formula, symmetry, theory, result
ScCuGe, "P6₃mc, No. 186", r²SCAN, imaginary dielectric function ε2 (interband only) at 0.5 eV 2.2; imaginary dielectric function ε2 (interband only) at 0.75 eV 7.3; imaginary dielectric function ε2 (interband only) at 1 eV 18; imaginary dielectric function ε2 (interband only) at 1.25 eV 15; imaginary dielectric function ε2 (interband only) at 1.5 eV 14; imaginary dielectric function ε2 (interband only) at 2 eV 38
zeta-Ti₄N₃, -, r²SCAN, imaginary dielectric function ε2 (interband only) at 3 eV 8.7; imaginary dielectric function ε2 (interband only) at 5 eV 7.7
YPd2Ge2, I4/mmm, r²SCAN, imaginary dielectric function ε2 (interband only) at 0.5 eV 36; imaginary dielectric function ε2 (interband only) at 0.75 eV 33; imaginary dielectric function ε2 (interband only) at 1 eV 24; imaginary dielectric function ε2 (interband only) at 1.25 eV 18; imaginary dielectric function ε2 (interband only) at 1.5 eV 13; imaginary dielectric function ε2 (interband only) at 2 eV 9.3
Ca₂Pt₂In₃Ge, "Cm, No. 8", r²SCAN, imaginary dielectric function ε2 (interband only) at 3 eV 12; imaginary dielectric function ε2 (interband only) at 5 eV 6.2
RhPd₂AgIn₄, "R3̄m, No. 166", r²SCAN, imaginary dielectric function ε2 (interband only) at 3 eV 10; imaginary dielectric function ε2 (interband only) at 5 eV 7.9
Ni₃AuN, "Cmmm, No. 65", r²SCAN, imaginary dielectric function ε2 (interband only) at 0.5 eV 68; imaginary dielectric function ε2 (interband only) at 0.75 eV 48; imaginary dielectric function ε2 (interband only) at 1 eV 43; imaginary dielectric function ε2 (interband only) at 1.25 eV 32; imaginary dielectric function ε2 (interband only) at 1.5 eV 19; imaginary dielectric function ε2 (interband only) at 2 eV 14
La₂NiSi₂, "C2/m, No. 12", r²SCAN, imaginary dielectric function ε2 (interband only) at 3 eV 13; imaginary dielectric function ε2 (interband only) at 5 eV 9.3
Ca₃Pd₃Al, "Cmcm, No. 63", r²SCAN, imaginary dielectric function ε2 (interband only) at 0.5 eV 90; imaginary dielectric function ε2 (interband only) at 0.75 eV 57; imaginary dielectric function ε2 (interband only) at 1 eV 30; imaginary dielectric function ε2 (interband only) at 1.25 eV 21; imaginary dielectric function ε2 (interband only) at 1.5 eV 13; imaginary dielectric function ε2 (interband only) at 2 eV 6.0